{"compound": "NiSi2", "space_group": "Fm-3m", "system": "free-standing 1.79 nm thick (100) film, 13 atomic layers, both faces Si-terminated, 300 K, current along [001]", "method": "PBEsol on rescaled r2SCAN geometries", "remark": "not checked against measurements", "ballistic conductance per unit width G/W [G₀/nm]": 14.6, "conductance per unit cross-section in the ballistic limit [×10¹⁵ S/m²]": 0.630, "Sharvin conductance per unit area relative to the bulk value": 1.14, "(σ/τ)/(σ/τ)_bulk at equal constant τ": 1.11}
{"compound": "rhodium monosilicide", "space_group": "Pnma, #62", "system": "migration of the O interstitial, at the highest-energy transition state for diffusion along [010], O coordinated by 2 Si", "method": "r²SCAN", "lower local-mode energy ħω_⊥ of oxygen transverse to the path (frozen host) [meV]": 27, "vibrational quantum of O for the higher of two modes orthogonal to the reaction coordinate (rigid host) [meV]": 98}
{"compound": "interstitial H in a stack of amorphous HfO2 between TaN(001) electrodes with 4.8 extra O per nm²", "system": "distance to the outermost electrode plane 1.8 Å, interface 1, sheet density 8.0×10¹³ cm⁻²", "method": "r²SCAN", "remark": "one site in one model; not checked against measurements", "defect formation energy at the electrode Fermi level, referenced to H2 molecules [eV]": 0.28}
{"compound": "bare W(110)", "system": "tetrakis(dimethylamido)molybdenum adsorbed on a full inhibitor layer of bis(dimethylamino)dimethylsilane (bound by SiMe2(NMe2)2 → SiC4H12N* + C2H6N*; 1.3 per nm²), less one molecule per cell,, 1.48 nm² cell, gas at 10 Pa", "method": "transition-state theory on optB88-vdW//r2SCAN+rVV10", "remark": "not checked against measurements; the inhibitors move aside, over an unknown barrier; with estimated vibrations", "base-10 logarithm of the equilibrium fractional coverage of the intact adsorbate at 250 °C, without reactions": 0.0}
{"compound": "Ge(111)-H surface", "system": "reaction SiH3(g) + H* → SiH4(g) (abstraction by a radical) at a surface Ge atom, cell cross-section 1.25 nm² parallel to the surface", "method": "RPBE//r2SCAN+rVV10", "remark": "not checked against measurements; other bonds change too", "precursor-state adsorption energy before reaction (negative = bound) [eV]": -0.07}
{"compound": "an isolated pair of neutral Y atoms", "system": "lowest electronic state found, relative to the separate atoms", "method": "scalar-relativistic r2SCAN", "remark": "not checked against measurements", "interatomic potential at 0.7 Å [eV]": 755.5, "interatomic potential at 0.8 Å [eV]": 479.2, "interatomic potential at 0.9 Å [eV]": 311.3, "interatomic potential at 1 Å [eV]": 204.4, "interatomic potential at 1.1 Å [eV]": 135.9, "interatomic potential at 1.2 Å [eV]": 90.42}
{"compound": "α-cristobalite SiO2(101) with 4.9 single silanols per nm²", "system": "reaction O-H* + AlMe2Cl → O-AlMeCl* + CH4 (first ligand exchange), 1.63 nm² cell", "method": "transition-state theory on ωB97M-V//r2SCAN+rVV10", "remark": "r2SCAN+rVV10 missed its lab check on barriers", "log10 of the rate constant in s⁻¹ from the adsorbed state at 100 °C": 3.6, "log10 of the rate constant in s⁻¹ from the adsorbed state at 200 °C": 5.6, "log10 of the rate constant in s⁻¹ from the adsorbed state at 300 °C": 7.0, "log10 of the rate constant in s⁻¹ from the adsorbed state at 400 °C": 8.0}
{"compound": "bare Ru(0001) surface", "system": "reaction [I]* + Ru(EtCp)2 → EtCp* + [I]Ru(EtCp) (Ru(EtCp)2 = bis(ethylcyclopentadienyl)ruthenium) at a full inhibitor layer of iodoethane (bound by EtI → C2H4* + I* + ½ H2; 2.5 per nm²), cell footprint 1.57 nm²", "method": "optB88-vdW//r2SCAN+rVV10", "remark": "not checked against measurements; from a constrained structure, not a true saddle", "apparent activation energy relative to the separated reactants [eV]": 2.03, "activation barrier relative to the adsorbed state [eV]": 3.08}
{"compound": "amorphous HfO2 with 6.7×10¹⁴ OH/cm²", "system": "reaction O-H* + HfCp2Me2 → O-Hf(C5H5)2Me* + CH4 (HfCp2Me2 = bis(cyclopentadienyl)dimethylhafnium), cell footprint 1.19 nm²", "method": "ωB97M-V//r2SCAN+rVV10", "remark": "not checked against measurements; one patch of a glass that a learned potential made", "final-state energy with products adsorbed, relative to reactants at infinite separation [eV]": -2.67, "ΔE, separated reactants → separated products [eV]": -2.33, "desorption energy of the gaseous by-product [eV]": 0.34}
{"compound": "periodic bulk crystal of SrF2", "space_group": "Fm-3m", "system": "etch reaction SrF2(s) + Hacac(g) → SrF(acac)(g) + HF(g)", "method": "r2SCAN+rVV10", "ΔE_rxn per atom removed (overall reaction) [eV]": 4.14}
{"compound": "hydroxylated bixbyite In2O3(111), with 3.4 bridging OH per nm²", "system": "reaction O-InMe2* + H2O → O-InMe(OH)* + CH4 (co-reactant's ligand exchange; following O-H* + InMe3 → O-InMe2* + CH4; the grafted In is bonded to one O and one OH of the surface), 1.78 nm² cell", "method": "transition-state theory on RPBE//r2SCAN+rVV10", "remark": "r2SCAN+rVV10 missed its lab check on barriers; a higher saddle may lie on the way; the barrier may be largely the molecule's release from another site", "log10 of the rate constant in s⁻¹ from the adsorbed state at 400 °C": 4.5}
{"compound": "gas-phase dissociation GeH2(NHMe2) → GeH2 + HNMe2", "method": "B2GP-PLYP-D3(BJ)//ωB97X-D3(BJ)", "remark": "not checked against measurements", "bond dissociation energy at 0 K [eV]": 1.25}
{"compound": "diamond cubic elemental silicon", "space_group": "Fd-3m, #227", "system": "Si interstitial (Si_i), most favourable atomic arrangement for each defect charge", "method": "r²SCAN", "diagonal component of the isotropic elastic dipole tensor, P11 = P22 = P33 (charge state +2, EF at VBM, positive for lattice expansion) [eV]": 7.3}
{"compound": "the aqueous conversion of [La(C4H4O6)(H2O)7]⁺ (capped square antiprismatic, singlet, ligand bound by 2 carboxyl O, protonated at alcohol O ×2) to [La(C4H4O6)(H2O)6]⁺ (tricapped trigonal prismatic, singlet, ligand bound by 2 alcohol OH and 1 carboxyl O, protonated at coordinated alcohol O ×2)", "system": "balanced by liquid water; ligand, in any protonation state: L-tartrate", "method": "LC-ωPBE-D3(BJ)/SMD//B3LYP-D4 with no outer waters", "remark": "not checked against measurements", "ΔG⦵ at 25 °C [kJ mol⁻¹]": -8.6}
{"compound": "a free-standing (110) film of 6 cation layers cut from tetragonal (P42/nmc) ZrO2", "system": "indexed on a 3.6 × 3.6 × 5.2 Å cell, with 2 HF taken up on each face per 26 Å² cell", "method": "HSE06 on r2SCAN+rVV10 geometries", "remark": "not checked against measurements; sensitive to the arrangement of H; the k-mesh can miss a band edge", "E_vac − E_CBM(bulk) averaged over both faces [eV]": 2.65}
{"compound": "pristine (001) facet of C54-type TiSi2", "system": "C atom (bonded to 3 H and N; one of 6 alike) of intact adsorbed HfCp(NMe2)3, adsorbed at a surface density of 0.64 × 10¹⁴ per cm²", "method": "RPBE ΔSCF on r2SCAN+rVV10 geometries", "remark": "not checked against measurements; the thin slab distorts; the surface is metastable, as it has a lower form; partly dissociated, with a bond stretched by over 18%; the hole is probably overscreened in this small cell; a charge-transfer final state, so the main line may lie higher", "C 1s binding energy shift with respect to C bound to 3 H and one N in gaseous CpHf(NMe2)3 after addition of the adsorbate-free surface's work function [eV]": -0.99}